Calculated properties

formula, symmetry, system, functional, remark, result
clean Nb(110) surface after uptake of 19.6 O atoms/nm², -, "reaction 1/2 O2(g) → O(surface), cell area 0.92 nm²", RPBE//r²SCAN+rVV10, "r2SCAN+rVV10 missed its lab check; a rebuilt layer, which a real surface needn't reach", ΔEr averaged over coverage from 0 to this value -3.98 eV; average reaction energy from 13.0 per nm² to this coverage -3.95 eV
unpassivated RuO2(110) surface, -, "etch step *OH + *OH → *O + H2O(g) (H2O forming from OH and a neighbouring OH; once the site has reacted with 2 HBr), cell area 1.18 nm²", RPBE//r²SCAN+rVV10, not checked against measurements; its electronic state is in doubt; other bonds change too; r2SCAN+rVV10's magnetism here may be an artefact; the initial surface may have a lower form, ΔEr to the separated products at the best site found 1.05 eV
Zr4Al3, P6/mmm, "randomly distributed Al vacancies, 14% of Al sites, equivalent to 6.2 per 100 total lattice sites", r²SCAN on PBEsol geometries, -, estimated relative weight of Zr states in the Fermi-level PDOS 96 %; estimated relative weight of Al states in the Fermi-level PDOS 4 %
gaseous RhCp(vtms)(CO), -, name: carbonyl(cyclopentadienyl)(vinyltrimethylsilane)rhodium, ωB97X-D3(BJ), -, shortest centre–ligand Rh–C bond distance 1.843 Å; longest centre–ligand distance r_max(Rh–C) 2.308 Å; C–Rh–Cp bond angle 133 °; C-Rh-vtms angle 90 degrees; Cp-Rh-vtms angle 137 degrees
TiSi, Pnma, "free-standing 0.91 nm thick (010) film, 5 atomic layers, 300 K, current along [100]", r2SCAN, not checked against measurements; very sensitive to the Fermi level, "width-normalised Sharvin conductance GSh/W 1.39 G₀/nm; ballistic electrical conductance divided by cross-section area 0.119 ×10¹⁵ S/m²; ballistic G/A as a fraction of the bulk value 0.498; relative conductivity σ/σ_bulk (constant-τ approximation, same τ for both) 0.232"
cubic lanthana, -, "substitutional aluminum impurity at the lanthanum site, 24d Wyckoff site, 6 O neighbors at an average of 2.45 Å, most favourable growth conditions, Δμ_Al = -7.23 eV and Δμ_La = -7.53 eV relative to the elemental phases", r²SCAN with HSE06 band edges, not checked against measurements, defect formation energy of the +2 charge state for EF at the valence band edge 0.49 eV; defect formation energy of the +1 charge state for EF at the valence band edge 1.81 eV; defect formation energy of the 0 charge state for EF at the valence band edge 2.67 eV; defect formation energy of the -1 charge state for EF at the valence band edge 7.21 eV; defect formation energy of the -2 charge state for EF at the valence band edge 12.02 eV; defect formation energy with EF halfway between the VBM and CBM 2.67 eV
bixbyite indium(III) oxide, Ia-3, "substitutional molybdenum impurity at the indium site next to an interstitial fluorine atom, global-minimum configuration found for each charge state", HSE06, not checked against measurements, ε(0/+) − Ev 2.56 eV; pressure coefficient of the (+1/0) transition level relative to the valence band maximum 1 meV/GPa; rate of change with pressure of EC − ET for the (+1/0) level 36 meV/GPa
HfO2, Pca21, "Al on Hf's site next to Si on Hf's site, charge 0, spin 1/2, about C1 symmetry, nucleus: Si with 4 O at 1.64 to 1.67 Å, part of the defect, 2.82 Å from the atom with the most spin", HSE06, "a lower, rearranged state exists; the electron may be partly the host's own; the isotropic part lacks core polarization", eigenvalue of A(²⁹Si) closest to zero 2.47 MHz; median-magnitude eigenvalue of A(²⁹Si) 3.34 MHz; largest-magnitude principal component of A(²⁹Si) 3.66 MHz